Computed values

tetragonal Hf<sub>5</sub>BN<sub>4</sub> (space group I4/m), compare: mixture | LDA against the same mixture relaxed again | energy in LDA above the mixture of its competing phases: 6 meV per atom
scheelite-type HfGeO<sub>4</sub>, compare: mixture | LDA against the same mixture relaxed again | energy in LDA above the mixture of its competing phases: -14 meV per atom
AuTi5N4 (space group R-3m), compare: mixture | LDA against the same mixture relaxed again | energy in LDA above the mixture of its competing phases: 32 meV per atom
monoclinic HfNb<sub>5</sub>C<sub>4</sub> (space group C2/m), compare: mixture | LDA against the same mixture relaxed again | energy in LDA above the mixture of its competing phases: 59 meV per atom
orthorhombic Mn<sub>5</sub>Al (space group Cmmm), compare: mixture | LDA against the same mixture relaxed again | energy in LDA above the mixture of its competing phases: -11 meV per atom
monoclinic Pd<sub>7</sub>Se<sub>2</sub> (space group P2<sub>1</sub>/c), compare: mixture | LDA against the same mixture relaxed again | energy in LDA above the mixture of its competing phases: 11 meV per atom
orthorhombic ZrPdSb (space group Pnma), compare: mixture | LDA against the same mixture relaxed again | energy in LDA above the mixture of its competing phases: -10 meV per atom
ZrSi2-type HfSi<sub>2</sub>, compare: mixture | LDA against the same mixture relaxed again | energy in LDA above the mixture of its competing phases: -66 meV per atom